Calculated properties

Calculations on Ag₆GaSb (Pmm2) (-1.5% axial strain in the [100] direction) with optB88-vdW yield a density of electronic states g(E) within roughly 0.2 eV on either side of the Fermi level of 0.293 states/eV per atom.
Calculations on CuPTe₂ (R-3m) with WC yield a density of electronic states g(E) within roughly 0.2 eV on either side of the Fermi level of 0.351 states/eV per atom.
With DFT (PBEsol), we obtain for LaHo₃N₄ (Pm-3m) (in the YHo₃N₄ lattice) a density of electronic states g(E) within roughly 0.2 eV on either side of the Fermi level of 0.717 states/eV per atom, a spin polarization near the Fermi level of -77.73 % and a largest local spin magnetic moment μ_spin of 3.849 μ_B.
Calculations on Ti₂TaVSi₄ (Pmmm) (+1.5% axial strain in the [010] direction) with DFT (r2SCAN) yield a density of electronic states g(E) within roughly 0.2 eV on either side of the Fermi level of 0.474 states/eV per atom, an E_strained − E_unstrained of 1.246 meV per atom and a uniaxial stress (tension positive) of 2.126 GPa.
Calculations on ordered Si₀.₅Sn₀.₅ (Amm2) with DFT (PBEsol) yield a density of electronic states g(E) within roughly 0.2 eV on either side of the Fermi level of 0.400 states/eV per atom.
With DFT (r2SCAN), we obtain for Cr3Si-type triniobium aluminide (-0.5% equibiaxial strain in (110)) a density of electronic states g(E) within roughly 0.2 eV on either side of the Fermi level of 1.335 states/eV per atom and an average in-plane stress (tensile positive) of -0.084 GPa.
With DFT (r2SCAN), we obtain for HfTi₂Si₃ (Cmmm) (under 8 GPa) (remark: doubtful) a density of electronic states g(E) within roughly 0.2 eV on either side of the Fermi level of 0.464 states/eV per atom.
With DFT (PBEsol), we obtain for a free-standing 2D crystal of ReWS₂Se₂ a density of electronic states g(E) within roughly 0.2 eV on either side of the Fermi level of 0.437 states/eV per atom.
With DFT (PBEsol), we obtain for Pb₂BiVO₆ (P4/mmm) (remark: not the ground state) a density of electronic states g(E) within roughly 0.2 eV on either side of the Fermi level of 0.231 states/eV per atom, a spin polarization near the Fermi level of 75.82 % and a largest local spin magnetic moment μ_spin of 0.944 μ_B.
With DFT (PBE), we obtain for MgBNi₃ (Pm-3m) (in the MgCNi₃ lattice) a density of electronic states g(E) within roughly 0.2 eV on either side of the Fermi level of 0.740 states/eV per atom, a largest local spin magnetic moment μ_spin of 0.000 μ_B, a direction-averaged Drude plasma frequency of 3.984 eV and a ρ0λ averaged over transport directions of 9.287 10⁻¹⁶ Ω m².
With AM05, we obtain for Zr3CN2 (P-3m1) (+0.75% uniaxial strain along [1-100]) a density of electronic states g(E) within roughly 0.2 eV on either side of the Fermi level of 0.294 states/eV per atom.
Calculations on CsCl-type ruthenium monosilicide (Pm-3m) (-4.5% axial strain in the [001] direction) with DFT (PBEsol) (remark: doubtful) yield a density of electronic states g(E) within roughly 0.2 eV on either side of the Fermi level of 0.122 states/eV per atom.
Calculations on platinum dialuminide (PtAl₂) (I4/mmm) with DFT (PBE) yield a density of electronic states g(E) within roughly 0.2 eV on either side of the Fermi level of 0.241 states/eV per atom, a mean Fermi speed of 9.672 10⁵ m/s, a Hill-averaged shear modulus GH of 45.23 GPa, an E_VRH of 123.0 GPa and a Poisson's ratio (Hill) of 0.359.
With WC, we obtain for a free-standing 2D crystal of ordered SnS₁.₅Te₀.₅ (in the W₂S₃Te lattice) (remark: doubtful: the cells may differ in a second way, such as a distortion that only some of them made, so their differences needn't come from the stated change) a density of electronic states g(E) within roughly 0.2 eV on either side of the Fermi level of 0.368 states/eV per atom.
Calculations on CdSn4S2Te3 (I4mm) with DFT (r2SCAN) yield a density of electronic states g(E) within roughly 0.2 eV on either side of the Fermi level of 0.147 states/eV per atom.
Calculations on InCu₃O₂ (R-3m) with DFT (PBEsol) yield a density of electronic states g(E) within roughly 0.2 eV on either side of the Fermi level of 0.048 states/eV per atom.